{"compound": "NiPtO3 (nickel platinum oxide)", "space_group": "#148", "system": "(11-20) face, t_film = 7.7 Å", "method": "r²SCAN", "remark": "not the ground state", "largest single-site spin moment (m_max) [μ_B]": 1.583}
{"compound": "Hf4NiAl intermetallic", "space_group": "#97", "system": "substitutional Zn impurity at the Al site, 1-in-4 replacement", "method": "r²SCAN", "substitutional energy [eV]": 0.4}
{"compound": "ordered Hf0.5Ti0.5V5", "space_group": "#12", "method": "GGA-PBEsol", "K_0 [GPa]": 170}
{"compound": "Bi2S2Te", "space_group": "#166", "method": "OFR2", "average electron effective mass [m₀]": 0.19}